Calculated properties

Task: estimate the PBE+D3(BJ) result for TaSnS3Se (space group P3m1, No. 156).
Answer: mass density 6.349 g/cm^3, mean NN distance 2.560 Å, lattice parameter a 3.456 Å, c 12.00 Å and mean Sn-site bond distance (CN = 6) 2.641 Å

Task: estimate the r2SCAN+D3(BJ) result for AsScSe2Te (space group R3m, No. 160).
Answer: average volume per atom 24.9 Å3/atom